Simulation summary

PBEsol run on KTi4As5 (R-3m) finished: magnetic moment = 0.0 μB per atom
r²SCAN run on Ba3Sc2UO9 (P-3m1) finished: magnetic moment = 0.0 μB per atom
r²SCAN+rVV10 run on RbCs3Te4 (P-6m2) finished: volume = 50 Å³ per atom
HSE06 run on CaTiTeO6 (Pc) finished: calculated band gap = 3.7 eV